Simulation summary

Ta(NH3)I2* on the N-terminated ε-TaN(10-11) surface was studied in rev-vdW-DF2 (remark: some starts fell apart, so it may be short-lived), where its smallest bond length between Ta of the adsorbate and N of the surface equals 2.02 Å, its shortest tantalum-tantalum bond from adsorbate to surface equals 2.66 Å, its smallest bond length between I of the adsorbate and Ta of the surface equals 2.96 Å, its longest Ta-I bond length in the adsorbate equals 2.99 Å, its Ta–N bond length in the adsorbate equals 2.32 Å and its longest N-H bond length in the adsorbate equals 1.03 Å.